Within DFT (PBEsol), the (100) surface of Fe4RuSi5 [Pmma] (no spin) is found to have a work function φ of 5.02 eV.

O26 Sn4 Ti9 [C2/m, no. 12] (gap: HSE06, wavelength: 589, thickness: 500) was studied in r2SCAN with independent particles and HSE06's gap, where its polarization-dependent absorption edge shift equals 0.15 eV, its linear absorption coefficient at a wavelength of 589 nm equals 0.00 per μm, its theoretical maximum solar cell efficiency for a film 500 nm thick equals 0.0 %, its ε∞ (IPA) equals 4.63 and its νd equals 22.6.

P2 S4 Sr1 Y5 [P63/mmc, no. 194] was studied in r2SCAN meta-GGA, where its bulk modulus B0 equals 85 GPa.

Cr1 F1 K1 Mn1 O4 [Pna21, no. 33] was studied in r2SCAN meta-GGA, where its largest site-resolved magnetic moment equals 3.84 μB, its net magnetization equals 0.00 T and its energy of the lowest non-ferromagnetic order relative to the ferromagnetic state equals -68 meV per magnetic atom.

Experiment gives KC8 (Fddd) a plasma energy of 5.8 eV (unscreened, graphite intercalation compound, EELS). Within r2SCAN meta-GGA, potassium graphite (KC8) is found to have a r2SCAN plasma frequency of 4.18 eV, a r2SCAN square-wire resistivity ρ (w = 8 nm, T = 300 K) of 13.3 uOhm cm, a Ziman resistivity ρe-ph at T = 77 K (r²SCAN) of 1.28 uOhm cm, a Drude relaxation time at 300 K (r2SCAN) of 26.7 fs, a r2SCAN relative temperature coefficient of the electron-phonon resistivity, d(ln ρ)/dT, at 300 K of 0.575 % per K and a maximum-to-minimum directional resistivity ratio of 33.56.

The (201) surface of Cs2RbTlCu4Ge4Se12 [P4cc] was studied in r2SCAN meta-GGA (remark: perhaps lowered by a distortion), where its E_surf equals 0.22 J/m^2.

La2 O7 Rh2 [Fd-3m, no. 227] was studied in r2SCAN meta-GGA, where its net magnetic moment μ equals 0.18 μ_B/atom.

Within Boltzmann transport in two models of scattering (r2SCAN's bands fitted to HSE06's, with spin-orbit coupling), Ag1 Cu1 Hg1 Sn1 Te4 [I-4, no. 82] is found to have a dual-sign Seebeck coefficient at 300 K of -155 μV/K.

Within HSE06 hybrid DFT, Ba2 Ga1 N4 Nb1 [C2/c, no. 15] is found to have a V/N of 20.9 Å³/atom.

Mn1 S2 Zn1 [P-4m2, no. 115] (temperature: 300, mass of: Mn, mass: 9.0) was studied in Boltzmann equation in the hybrid HSE06, with Mn's mass set to 9, where its mean frequency-normalised phonon broadening at 300 K from HSE06 Boltzmann transport with one element's atomic mass artificially changed equals 0.80 %, its coherence fraction κC/κL at 300 K (HSE06 phonon BTE, one element's mass changed) equals 0.37 %, its proportion of heat-carrying phonon scattering due to 4-phonon interactions at 300 K (Peierls-Boltzmann equation, HSE06 hybrid functional, one element assigned a different mass) equals 13.5 % and its κL-weighted median phonon MFP at 300 K (HSE06 BTE, one element's atomic mass modified) equals 118.8 nm.

Ga6 In1 N7 [I-4m2, no. 119] (temperature: 300) was studied in HSE06 hybrid DFT, where its κL along the highest-κL direction (BTE, HSE06, 300 K) equals 112.54 W/m·K, its HSE06-BTE average κ_lat at 300 K with no isotope scattering equals 115.73 W/m·K, its fraction of the scattering of heat-carrying phonons arising from four-phonon (4ph) processes in an HSE06 Boltzmann transport calculation at 300 K equals 4.8 %, its phonon mean-free-path at a normalised accumulated thermal conductivity of 0.5 at 300 K (Peierls–Boltzmann equation, HSE06) equals 150.3 nm, its BTE-calculated a-axis lattice thermal conductivity κL at T = 300 K at the HSE06 level equals 112.54 W/m·K and its lattice thermal conductivity κb at 300 K from HSE06 BTE calculations equals 112.54 W/m·K.

ordered Ge0.25Si0.75 [Pna21, no. 33] was studied in HSE06 hybrid DFT, where its κL along the highest-κL direction (BTE, HSE06, 300 K) equals 68.55 W/m·K.

Within HSE06 hybrid DFT, Al1 C4 N1 Si4 [Cmc21, no. 36] is found to have a net magnetic moment μ of 0.00 μ_B/atom.

B3 N1 O9 Si3 [P-6c2, no. 188] was studied in r2SCAN meta-GGA, where its theoretical minimum direct band gap equals 5.40 eV.

Within r2SCAN meta-GGA, Ir3 O8 Rh1 [Cmmm, no. 65] is found to have a mass per unit volume of 10.59 g/cc, an energy relative to competing phases of -3 meV atom⁻¹, a cohesive energy of the solid of 5.10 eV/atom and a DOS at the Fermi level of 0.46 per eV per atom.

MoRe3O8 [P2] was studied in PBEsol with the coupling to phonons, where its electronic heat capacity coefficient γel equals 10.31 mJ/(mol K²).

Within r2SCAN meta-GGA, Ba2 O7 Zn5 [Cmc21, no. 36] is found to have a mass per unit volume of 5.93 g/cc, an energy relative to competing phases of 79 meV atom⁻¹ and a cohesive energy of the solid of 4.15 eV/atom.

Ir2 Mg1 Sc1 [Fm-3m, no. 225] was studied in r2SCAN meta-GGA, where its V/N equals 15.7 Å³/atom.

In the lab, As2Se3 (amorphous) shows an optical gap of 1.7 eV (optical absorption edge). Within HSE06+D3, As2Se3 [R-3m] is found to have a theoretical band gap Eg of 0.59 eV.

The (110) surface of Zn2AsI [Pna21] was studied in r2SCAN+rVV10, where its E_surf equals 0.42 J/m^2.

Within r2SCAN meta-GGA, Ca4 N8 Nb1 Ta3 [R-3m, no. 166] is found to have a net magnetic moment μ of 0.00 μ_B/atom.

Hf3GeO8 [I-42m] was studied in HSE06 hybrid DFT, where its theoretical minimum direct band gap equals 6.57 eV.

calcite-type aluminum orthoborate was studied in BSE on r2SCAN, where its boron K-edge XANES linear dichroic signal equals 29.70 Mb.

Within r2SCAN+rVV10, Br2 Ni1 Pt1 S2 [P-3m1, no. 164] (temperature: 300) is found to have a 4ph scattering rate Γ_4ph normalised by the total rate for heat-carrying modes at 300 K (BTE with r2SCAN force constants) of 8.6 % and a phonon mean free path at 50% cumulative lattice thermal conductivity at 300 K (BTE, r2SCAN) of 96.6 nm.